1. amorphous phase of In-Ga-Zn-O with 1:1:2 cation stoichiometry, metal with a share of the trapped electrons at an O vacancy holding one H (charge -1; with two electrons trapped on metals): DFT-r2SCAN (remark: such values missed their lab check, which had only other elements; a learned potential made the glass; most sites may ionize in a larger cell; most sites include a lasting rearrangement of the glass; most sites are probably less stable than at charge +1) unsigned ¹¹⁵In QCC (C_Q), avg. of 14 In sites 284 MHz, lowest absolute value of C_Q(¹¹⁵In) across 14 sites occupied by indium 135 MHz, ¹¹⁵In C_Q magnitude (max. of 14 In sites) 459 MHz, 1σ spread in the magnitude of C_Q(¹¹⁵In) across 14 In sites 102 MHz, average absolute ¹¹⁵In quadrupole coupling constant C_Q for the 3 sites where In is bonded to 3 O 345 MHz, average absolute ¹¹⁵In quadrupole coupling constant C_Q for the 9 sites where In is bonded to 4 O 296 MHz
2. amorphous InGaZnO4 quenched at 3 K/ps, nearest metal to an H on metal at an O vacancy holding one H (charge +1): LAK on r²SCAN geometries (remark: such values missed their lab check, which had only other elements; a learned potential made the glass; some sites include a lasting rearrangement of the glass) unsigned ¹¹⁵In QCC (C_Q), avg. of 5 In sites 223 MHz, lowest absolute value of C_Q(¹¹⁵In) across 5 sites occupied by indium 166 MHz, ¹¹⁵In C_Q magnitude (max. of 5 In sites) 341 MHz, 1σ spread in the magnitude of C_Q(¹¹⁵In) across 5 In sites 70 MHz
3. amorphous indium-zinc oxide (1:2 In:Zn), metal atom (of those within 4 Å) whose 1s level changes most at an O vacancy (charge +2): LAK on r²SCAN geometries (remark: such values missed their lab check, which had only other elements; a learned potential made the glass; some sites aren't minima in HSE06; some sites include a lasting rearrangement of the glass) unsigned ¹¹⁵In QCC (C_Q), avg. of 4 In sites 249 MHz, lowest absolute value of C_Q(¹¹⁵In) across 4 sites occupied by indium 192 MHz, ¹¹⁵In C_Q magnitude (max. of 4 In sites) 346 MHz, 1σ spread in the magnitude of C_Q(¹¹⁵In) across 4 In sites 67 MHz
4. amorphous phase of In-Ga-Zn-O with 4:2:3 cation stoichiometry, nearest metal to an H on metal at an O vacancy holding one H (charge +1): DFT-r2SCAN (remark: such values missed their lab check, which had only other elements; a learned potential made the glass) unsigned ¹¹⁵In QCC (C_Q), avg. of 7 In sites 192 MHz, lowest absolute value of C_Q(¹¹⁵In) across 7 sites occupied by indium 154 MHz, ¹¹⁵In C_Q magnitude (max. of 7 In sites) 240 MHz, 1σ spread in the magnitude of C_Q(¹¹⁵In) across 7 In sites 38 MHz, size of the quadrupole coupling C_Q of ¹¹⁵In (mean over the 4 sites where it's bonded to 4 O and 1 H) 193 MHz, size of the quadrupole coupling C_Q of ¹¹⁵In (mean over the 3 sites where it's bonded to 5 O and 1 H) 192 MHz
5. amorphous indium-gallium oxide (2:1 In:Ga), metal with a share of the trapped electrons at an O vacancy (charge 0): DFT-r2SCAN (remark: such values missed their lab check, which had only other elements; a learned potential made the glass; some sites may ionize in a larger cell; some sites include a lasting rearrangement of the glass) unsigned ¹¹⁵In QCC (C_Q), avg. of 10 In sites 226 MHz, lowest absolute value of C_Q(¹¹⁵In) across 10 sites occupied by indium 64 MHz, ¹¹⁵In C_Q magnitude (max. of 10 In sites) 400 MHz, 1σ spread in the magnitude of C_Q(¹¹⁵In) across 10 In sites 96 MHz, average absolute ¹¹⁵In quadrupole coupling constant C_Q for the 5 sites where In is bonded to 4 O 247 MHz, average absolute ¹¹⁵In quadrupole coupling constant C_Q for the 4 sites where In is bonded to 5 O 183 MHz
6. amorphous phase of In-Ga-Zn-O with 2:1:2 cation stoichiometry, nearest metal to an H on metal at an O vacancy holding two H (charge 0): LAK on r²SCAN geometries (remark: such values missed their lab check, which had only other elements; a learned potential made the glass; some sites include a lasting rearrangement of the glass) unsigned ¹¹⁵In QCC (C_Q), avg. of 4 In sites 255 MHz, lowest absolute value of C_Q(¹¹⁵In) across 4 sites occupied by indium 113 MHz, ¹¹⁵In C_Q magnitude (max. of 4 In sites) 465 MHz, 1σ spread in the magnitude of C_Q(¹¹⁵In) across 4 In sites 149 MHz
7. amorphous phase of In-Ga-Zn-O with 1:2:1 cation stoichiometry, metal with a share of the trapped electrons at an O vacancy holding one H (charge -1; with two electrons trapped on metals): DFT-r2SCAN (remark: such values missed their lab check, which had only other elements; a learned potential made the glass; some sites may ionize in a larger cell; some sites aren't minima in HSE06; some sites include a lasting rearrangement of the glass; most sites are probably less stable than at charge +1) unsigned ¹¹⁵In QCC (C_Q), avg. of 11 In sites 309 MHz, lowest absolute value of C_Q(¹¹⁵In) across 11 sites occupied by indium 108 MHz, ¹¹⁵In C_Q magnitude (max. of 11 In sites) 386 MHz, 1σ spread in the magnitude of C_Q(¹¹⁵In) across 11 In sites 81 MHz
8. amorphous phase of In-Ga-Zn-O with 3:1:2 cation stoichiometry, metal atom (of those within 4 Å) whose 1s level changes most at interstitial H (charge +1): LAK on r²SCAN geometries (remark: such values missed their lab check, which had only other elements; a learned potential made the glass; some sites aren't minima in HSE06; some sites include a lasting rearrangement of the glass) unsigned ¹¹⁵In QCC (C_Q), avg. of 10 In sites 224 MHz, lowest absolute value of C_Q(¹¹⁵In) across 10 sites occupied by indium 118 MHz, ¹¹⁵In C_Q magnitude (max. of 10 In sites) 325 MHz, 1σ spread in the magnitude of C_Q(¹¹⁵In) across 10 In sites 70 MHz, average absolute ¹¹⁵In quadrupole coupling constant C_Q for the 4 sites where In is bonded to 5 O 232 MHz, average absolute ¹¹⁵In quadrupole coupling constant C_Q for the 6 sites where In is bonded to 6 O 218 MHz
9. amorphous phase of In-Ga-Zn-O with 4:1:1 cation stoichiometry, metal atom (of those within 4 Å) whose 1s level changes most at an O vacancy (charge +2): HSE06 on r²SCAN geometries (remark: such values missed their lab check, which had only other elements; a learned potential made the glass; most sites include a lasting rearrangement of the glass) unsigned ¹¹⁵In QCC (C_Q), avg. of 13 In sites 246 MHz, lowest absolute value of C_Q(¹¹⁵In) across 13 sites occupied by indium 99 MHz, ¹¹⁵In C_Q magnitude (max. of 13 In sites) 413 MHz, 1σ spread in the magnitude of C_Q(¹¹⁵In) across 13 In sites 90 MHz
10. amorphous form of In2O3, metal with a share of the trapped electrons at an O vacancy (charge 0): HSE06 on r²SCAN geometries (remark: such values missed their lab check, which had only other elements; a learned potential made the glass; most sites may ionize in a larger cell; some sites aren't minima in HSE06; some sites include a lasting rearrangement of the glass) unsigned ¹¹⁵In QCC (C_Q), avg. of 21 In sites 217 MHz, lowest absolute value of C_Q(¹¹⁵In) across 21 sites occupied by indium 86 MHz, ¹¹⁵In C_Q magnitude (max. of 21 In sites) 406 MHz, 1σ spread in the magnitude of C_Q(¹¹⁵In) across 21 In sites 73 MHz, average absolute ¹¹⁵In quadrupole coupling constant C_Q for the 4 sites where In is bonded to 3 O 280 MHz, average absolute ¹¹⁵In quadrupole coupling constant C_Q for the 11 sites where In is bonded to 4 O 200 MHz
11. amorphous indium-zinc oxide (5:1 In:Zn), metal atom (of those within 4 Å) whose 1s level changes most at interstitial H (charge +1): LAK on r²SCAN geometries (remark: such values missed their lab check, which had only other elements; a learned potential made the glass) unsigned ¹¹⁵In QCC (C_Q), avg. of 5 In sites 235 MHz, lowest absolute value of C_Q(¹¹⁵In) across 5 sites occupied by indium 132 MHz, ¹¹⁵In C_Q magnitude (max. of 5 In sites) 311 MHz, 1σ spread in the magnitude of C_Q(¹¹⁵In) across 5 In sites 73 MHz
12. amorphous phase of In-Ga-Zn-O with 5:1:3 cation stoichiometry, nearest metal to an H on metal at an O vacancy holding two H (charge 0): LAK on r²SCAN geometries (remark: such values missed their lab check, which had only other elements; a learned potential made the glass; some sites include a lasting rearrangement of the glass) unsigned ¹¹⁵In QCC (C_Q), avg. of 6 In sites 282 MHz, lowest absolute value of C_Q(¹¹⁵In) across 6 sites occupied by indium 180 MHz, ¹¹⁵In C_Q magnitude (max. of 6 In sites) 437 MHz, 1σ spread in the magnitude of C_Q(¹¹⁵In) across 6 In sites 103 MHz
13. amorphous In-Ga-Zn oxide (In:Ga:Zn = 2:1:3), metal atom (of those within 4 Å) whose 1s level changes most at interstitial H (charge +1): DFT-r2SCAN (remark: such values missed their lab check, which had only other elements; a learned potential made the glass) unsigned ¹¹⁵In QCC (C_Q), avg. of 4 In sites 189 MHz, lowest absolute value of C_Q(¹¹⁵In) across 4 sites occupied by indium 33 MHz, ¹¹⁵In C_Q magnitude (max. of 4 In sites) 290 MHz, 1σ spread in the magnitude of C_Q(¹¹⁵In) across 4 In sites 115 MHz
14. amorphous phase of In-Ga-Zn-O with 2:1:1 cation stoichiometry, metal with a share of the trapped electrons at an O vacancy holding one H (charge -1; with two electrons trapped on metals): HSE06 on r²SCAN geometries (remark: such values missed their lab check, which had only other elements; a learned potential made the glass; most sites may ionize in a larger cell; some sites aren't minima in HSE06; some sites include a lasting rearrangement of the glass; most sites are probably less stable than at charge +1) unsigned ¹¹⁵In QCC (C_Q), avg. of 17 In sites 310 MHz, lowest absolute value of C_Q(¹¹⁵In) across 17 sites occupied by indium 215 MHz, ¹¹⁵In C_Q magnitude (max. of 17 In sites) 393 MHz, 1σ spread in the magnitude of C_Q(¹¹⁵In) across 17 In sites 64 MHz, average absolute ¹¹⁵In quadrupole coupling constant C_Q for the 4 sites where In is bonded to 3 O 295 MHz, average absolute ¹¹⁵In quadrupole coupling constant C_Q for the 10 sites where In is bonded to 4 O 313 MHz
15. amorphous indium-zinc oxide (1:1 In:Zn), metal with a share of the trapped electrons at an O vacancy (charge 0): HSE06 on r²SCAN geometries (remark: such values missed their lab check, which had only other elements; a learned potential made the glass; some sites may ionize in a larger cell; some sites aren't minima in HSE06; some sites include a lasting rearrangement of the glass) unsigned ¹¹⁵In QCC (C_Q), avg. of 15 In sites 246 MHz, lowest absolute value of C_Q(¹¹⁵In) across 15 sites occupied by indium 116 MHz, ¹¹⁵In C_Q magnitude (max. of 15 In sites) 345 MHz, 1σ spread in the magnitude of C_Q(¹¹⁵In) across 15 In sites 60 MHz, average absolute ¹¹⁵In quadrupole coupling constant C_Q for the 5 sites where In is bonded to 3 O 299 MHz, average absolute ¹¹⁵In quadrupole coupling constant C_Q for the 6 sites where In is bonded to 4 O 236 MHz
16. amorphous phase of In-Ga-Zn-O with 2:2:1 cation stoichiometry, nearest metal to an H on metal at interstitial H (charge -1): LAK on r²SCAN geometries (remark: such values missed their lab check, which had only other elements; a learned potential made the glass; some sites aren't minima in HSE06; some sites include a lasting rearrangement of the glass; most sites probably have a lower form) unsigned ¹¹⁵In QCC (C_Q), avg. of 15 In sites 230 MHz, lowest absolute value of C_Q(¹¹⁵In) across 15 sites occupied by indium 66 MHz, ¹¹⁵In C_Q magnitude (max. of 15 In sites) 539 MHz, 1σ spread in the magnitude of C_Q(¹¹⁵In) across 15 In sites 131 MHz, size of the quadrupole coupling C_Q of ¹¹⁵In (mean over the 5 sites where it's bonded to 4 O and 1 H) 251 MHz, size of the quadrupole coupling C_Q of ¹¹⁵In (mean over the 8 sites where it's bonded to 5 O and 1 H) 196 MHz